DFT results

Compound & Space group & Case & Functional & Result \\
\hline
rock-salt magnesium monoxide & - & Ti_Mg-Va_Mg pair, Q = -1, S = 1/2, point group ~Cs & DD-PBE0 on HSE06 geometries & total spin population on the Mg atoms 0.01 electrons; total spin population on the O atoms 0.09 electrons; total spin population on the Ti atoms 0.90 electrons \\
beta-trisilicon tetranitride & P63/m, No. 176 & Mg_Si-Si_N pair, defect charge -2, S = 1/2, N position (3 × Si, d_avg = 1.74 Å), ~Cs point symmetry & DD-PBE0 on HSE06 geometries & total spin population on the Mg atoms 0.11 electrons; total spin population on the N atoms 0.28 electrons; total spin population on the Si atoms 0.61 electrons \\